DFT results

Co2ZrSi2 (I4/mmm), sheared by +2.25% between the [100] and [001] axes / PBEsol / avg. NN distance rNN: 2.338 angstrom / shortest Si–neighbor distance in the first coordination shell: 2.211 angstrom / largest Si–ligand distance in the first coordination shell: 2.343 angstrom
Fe3NiB4 (Cm), ε_[100] = -0.5%, uniaxial / MACE-MPA-0 (machine-learned potential) / atomic volume: 8 Å^3/atom